BaPdO3 in C2/m, monoclinic by DFT-PBEsol (remark: doubtful) => electron effective mass m* 1.06 m_0
LaAu2ZnGa2(10-10) surface in P-3m1, trigonal, 11.4 Å slab by DFT-r2SCAN => density of electronic states g(E) within roughly 0.2 eV on either side of the Fermi level 0.514 states/eV per atom
Pb4SnSTe4 in C2/m, neutral Te vacancy (next to 3 Pb and 3 Sn), 30-atom cell by DFT-HSE06 => calculated widest gap in the density of states around EF 0.616 eV, calculated energy gap between occupied and unoccupied states 0.616 eV
Ba2Sb2As3P in P1, triclinic by MACE-MPA-0 (machine-learned potential) => bulk modulus B 30 GPa
Zn3S2Te(11-20) surface in P3m1, trigonal, 7.9 Å slab by HISS => calculated energy band gap 3.2 eV
Li2PbGeCl6 in R3, rhombohedral, Ga_Ge, 1 out of 4 by DFT (LDA) (remark: doubtful: it includes the strain energy of another functional's geometry) => ΔE_sub 0.4 eV
LaAg8Te6 in R-3, rhombohedral, In_Ag (7-fold site), 1 out of 16 by DFT-r2SCAN => ΔE_sub -0.8 eV
MgBeZnTe3 in P3m1, trigonal by DFT-HSE06 => calculated energy band gap 2.8 eV